Calculated properties

* Al in place of one Ti atom 1.3 Å below the Al-terminated γ-TiAl(110) surface, indices of the four-atom cell: RPBE on rescaled rev-vdW-DF2 geometries (remark: the same calculation in rev-vdW-DF2 missed its lab check on pure metals) substitution energy of Al for Ti relative to bulk Al and bulk Ti -0.07 eV, segregation energy relative to the equivalent site 4.2 Å below the surface (negative if this site is favored) -0.16 eV
* substitutional W on one Si site 1.9 Å below the Si-terminated TaSi2(10-12) surface: BEEF-vdW on rescaled rev-vdW-DF2 geometries (remark: the same calculation in rev-vdW-DF2 missed its lab check on pure metals) substitution energy of W for Si relative to bulk W and bulk Si 2.06 eV, segregation energy relative to the equivalent site 4.2 Å below the surface (negative if this site is favored) -0.28 eV
* Ni-terminated δ-Ni2Si(100) with Br substituted for one Si atom 0.6 Å below the surface, lattice parameters b < a < c, Br moves off the lattice site on relaxation: rev-vdW-DF2 (remark: this method missed its lab check on pure metals; the clean slab may be magnetic) substitutional formation energy E_f (μ_Br from gaseous HBr minus 1/2 H2, μ_Si from bulk solid Si) 0.20 eV
* one copper atom incorporated on the cobalt sublattice of CoSi at 0.9 Å below the Co/Si-terminated (100) face: r2SCAN+rVV10 on rescaled rev-vdW-DF2 geometries (remark: the same calculation in rev-vdW-DF2 missed its lab check on pure metals; the slab may have a lower magnetic state; the clean slab may be magnetic) Cu-on-Co substitutional formation energy E_form with chemical potentials from the elemental solids (Co ferromagnetic) 0.73 eV